{"formula": "hydroxylated monoclinic HfO2(-111), with 2.3 terminal OH and 2.3 bridging OH per nm²", "case": "surface Hf atom (bonded to 6 O, and to N of the adsorbate; 1.6 Å below the adsorbate-free surface's top heavy atom) beside the adsorbed product of the step (O)2Hf(NMe2)2* + H2O → (O)2Hf(NMe2)(OH)* + HNMe2 (earlier: Hf(NMe2)4 binds at O-H and loses NMe2 as HNMe2, then the grafted group loses NMe2 as HNMe2 to another O-H), coverage 0.76 per nm²", "xc": "r2SCAN ΔSCF on r2SCAN+rVV10 geometries", "remark": "its lab check passed, but had no case like this; its calibration, in a metal, may not carry over; the product may have lower forms; less sure for a transition metal in a compound", "Hf 4f7/2 XPS binding energy referred to the vacuum level of the surface before adsorption and calibrated to a single measured peak [eV]": 21.41}